First-principles data

Within HSE06-D3(BJ) on r2SCAN+rVV10 geometries, one F atom on free-standing monolayer 1H-MoS2 with O in place of one S of the upper face (remark: r2SCAN+rVV10 missed the one such barrier measured; the atom probably desorbs more easily than it passes; partly strain, at r2SCAN+rVV10's lattice constant) is found to have a barrier to pass through the sheet from where it lands (from above) of 3.29 eV and a barrier to pass through the sheet from where it lands (from below) of 3.27 eV.

monoclinic (P21/c) ZrO2 with Mn on 9.38% of the cation sites and compensating vacancies on 4.69% of the O sites (stress-free, one quasi-random Zr29Mn3O61 cell) was studied in r2SCAN+rVV10, where its cell angle beta equals 99.3 °, its volume per cation equals 35.05 Å3 and its net spin moment per supercell from a spin-parallel start equals 15 μ_B.

Within HSE06 on r2SCAN geometries, an O atom (bonded to 1 Ga and 3 Zn; 2.77 Å from the defect) at interstitial H (charge -1; as a hydroxyl; nearest metals Ga at 2.4 Å, Zn at 2.4 Å, Zn at 2.7 Å, Zn at 3.1 Å and Zn at 3.2 Å) in Ga-Zn-O in the amorphous phase (Ga:Zn at. ratio 1:1) (remark: such values missed their lab check; a learned potential made the glass; metals trap two of the electrons, and in HSE06 such forms are almost never as stable as charge +1; includes a lasting rearrangement of the glass) is found to have a ¹⁷O quadrupolar coupling constant C_Q of 4.45 MHz.

Within rev-vdW-DF2, cyclo[C(CH3)CH2CH2CHCH] adsorbed on Rh(211) (remark: this method missed its lab check) is found to have a formation energy (reference species: CH4(g), H2(g)) of 3.51 eV.

parallel bilayer BN on the sliding pathway with initial state Ab Bc and final state Ab Ca (at -1% biaxial strain, sites lettered from the bottom, anions in capitals) was studied in rev-vdW-DF2 (remark: not checked against measurements; sensitive to the choice of valence shells), where its line energy of a shear domain wall in the Frenkel-Kontorova model equals 0.697 eV/nm, its tensile domain-wall energy per unit length in the FK model equals 1.135 eV/nm and its tensile domain wall width (Frenkel-Kontorova model) equals 11.52 nm.

Within HSE06-D3(BJ)//r2SCAN+rVV10, the etch step (*Ge)SiCl3 → *GeCl + SiCl2(g) (SiCl2 leaving; once the site has reacted with 2 Cl2) on Cl-terminated Si0.5Ge0.5(100)-(2×1) with one Cl per dimer atom (at the Si that starts bonded to Cl at 2.07, Cl at 2.07, Cl at 2.08, Cl at 2.69 and Ge at 2.55 Å, whose 2.07 Å bond breaks, whose 2.55 Å bond breaks, 1.22 nm² cell) (remark: r2SCAN+rVV10 missed its lab check on barriers; includes the strain of a crowded layer; one random arrangement of the alloy; other bonds change too) is found to have an overall reaction barrier, taken as the greatest climb from any state to a later one on the energy profile including desorption of 1.32 eV.

the gas-phase reaction cyclo[CHCHCHCHCHCHCHCH] → cyclo[CCHCHCCHCHCHCH] + H2 was studied in rev-vdW-DF2//PBE0-D3(BJ) (remark: the same calculation in ωB97M-V missed its lab check on main-group barriers), where its activation enthalpy at 298 K (one step) equals 408.9 kJ mol⁻¹.

isolated Ti atom on defective free-standing ML InSe (one V_Se, upper face) was studied in RPBE on r2SCAN+rVV10 geometries (remark: not checked against measurements; leaving the opening costs more; a lower state that displaces an atom of the sheet isn't counted), where its barrier to cross the sheet from its most stable binding site equals 1.72 eV.